Task: estimate the r²SCAN+rVV10 result for a W atom (in Cl2OW; bonded to O and 2 Cl, and to 2 Rh of the surface) of reacted WOCl4 (split into Cl2OW (on Rh) and 2 × Cl (on Rh)) on bare Rh(111) slab (θ = 1.01 nm⁻²) (remark: other products may be lower).
Answer: length of the W–O bond 1.74 angstrom, min. W-Cl bond distance 2.27 angstrom, largest bonded W–Cl distance 2.35 angstrom, distance from W to the nearest surface Rh atom 2.33 angstrom, maximum W–Rh bond distance to the substrate 2.59 angstrom and height above the topmost non-hydrogen atom of the adsorbate-free surface 2.1 angstrom